DFT results

compound; symmetry; system; measured; functional; theoretical VBM–CBM gap [eV]
Zn4CdBeS2TeSe3; P1; -; -; r²SCAN; 1.9
Sn2Ge2STe2Se; Pm; -; -; rVV10; 0.5
BaAuNaTeSe; P2; -; -; optPBE-vdW; 2.0
PS; C2/c; at 2 GPa; -; DD-RSH-CAM; 2.9
Ge3C4; R3m; -; -; HSE06; 0.0
GaAlPSb; Pmc21; -; -; LDA; 0.3
ZnMgO2; P-3m1; +1% uniaxial strain along [0001]; Mg0.5Zn0.5O (alloy): band gap 4.5 eV (film, metastable solid solution); HSE06; 3.7
OsTaLiSi; F-43m; -; -; PBE0; 1.8
Al2Co3Mo3; R32; at 12 GPa; -; LDA; 0.0
SrBaS2O8; R-3; at 15 GPa; -; HSE06; 8.8
SrSiO3; Pm-3m; -0.8% uniaxial strain along [110]; -; RS-DDH; 5.4
Cu5SnSi; P4/mmm; -; -; PBEsol; 0.0
IrYP; P-62m; -; -; MS-PBEl; 0.0
Al2Cu2WCr; P4mm; -; -; AM05; 0.0
ZnCd7Te8; P3m1; -; -; HSE06; 1.5
CuCaO2; P4/mmm; +2% biaxial strain in the (100) plane; unstrained CuCaO2 (P4/mmm): band gap 1.5 eV; r²SCAN; 0.0
Al2Ga4AsP5; Cm; -; -; r²SCAN; 1.8
zinc-blende BeO; -; +2% biaxial strain in the (110) plane, other dimensions held; unstrained BeO (P63mc): band gap 10.6 eV; r²SCAN; 7.6
Sc3CdN; Pm-3m; -; -; r²SCAN; 0.0
Al2BP3; P3m1; -1.5% biaxial strain in the (0001) plane; -; HSE06; 1.6
CuRb2Cs3Sb2; R-3m; +3% shear strain between [0001] and [11-20]; -; GLLB-SC; 2.8
Ir9TiHf2; P-3m1; -; -; r²SCAN; 0.0
double perovskite La2MgGeO6; -; at 10 GPa; -; evGW0@r2SCAN; 7.4
AlInPSb; Pmm2; at 0.5 GPa; -; HSE06; 0.9